Formula, Space group, System, expt., Method, Remark, Result
TaNbRu2Co2Al2, P-4m2, 1 + 1 superlattice, -, r²SCAN, -, net magnetic moment 0.2 μB/atom
YScTa2Ir4Sb4, Pm, 1 + 1 superlattice, -, r²SCAN, -, volume 21 Å³/atom
Ba2H2O2BrCl, P3m1, 2 + 2 superlattice, -, optPBE-vdW, -, mean electron effective mass 0.41 m_e
HfNiCuAl, P-3m1, -, -, HSE, -, theoretical band gap 0.0 eV
ordered AlAs0.5P0.5, P-6m2, 3 + 3 superlattice, -, GGA-PBEsol, -, theoretical band gap 0.0 eV
Mn2Pd4SiGe, Amm2, 1 + 1 superlattice, -, MACE-MPA-0 (machine-learned potential), -, elastic Debye temperature 301.5 K
BST 50/50 (BaSrTi2O6), Pmm2, 2 + 2 superlattice, -, rigid-ion Morse (force field), doubtful, volume 12 Å³/atom
PtAuAg2, R-3m, 2 + 2 superlattice, -, r²SCAN, -, density of states within about 0.4 eV of the Fermi level 0.321 states/eV per atom
chromium thiochloride (CrSCl), -, "sheet, two layers, turned 180°, Cl over Cl", -, DFT-LDA, doubtful, ionization energy 6.3 eV
gadolinium(III) hydride (GdH3), P6_3/mmc, -, "a = 3.73, c = 6.71 Å (LaF3 type (tysonite)); GdH3 (P-3c1): density 6.57 g/cm³", GGA-PBEsol, -, lattice constant a 3.680 Å; lattice constant c 6.579 Å; density 6.897 g/cm³; mean distance to the nearest neighbour 2.074 Å; mean distance from Gd to its 11 nearest neighbours 2.277 Å
cubic strontium titanium trioxide, -, -, -, GGA-PBEsol, -, median energy of the optical transitions 5.886 eV
V4W2MnFe, Pmm2, -, -, rVV10, -, net magnetic moment 0.0 μB/atom